r²SCAN and r²SCAN+rVV10 gives Ag3VSe3S (R3m) a largest electro-optic tensor element r_ij of 1.22 pm/V, a (n³r)_max of 18.4 pm/V and a highest n³r normalized by the relative permittivity in the field direction of 2.73 pm/V. DFT (r2SCAN) gives ScBi2YO6 (R3) a largest electro-optic tensor element r_ij of 17.5 pm/V, a (n³r)_max of 204 pm/V and a highest n³r normalized by the relative permittivity in the field direction of 7.33 pm/V. r²SCAN and r²SCAN+rVV10 gives Hg3Se2Cl2 (I213) a largest electro-optic tensor element r_ij of 2.70 pm/V, a (n³r)_max of 35.1 pm/V, a highest n³r normalized by the relative permittivity in the field direction of 2.48 pm/V and a refr. index of 2.351. DFT (r2SCAN) gives HgP2 (Pna2_1) a largest electro-optic tensor element r_ij of 1.44 pm/V, a (n³r)_max of 58.2 pm/V and a highest n³r normalized by the relative permittivity in the field direction of 4.09 pm/V.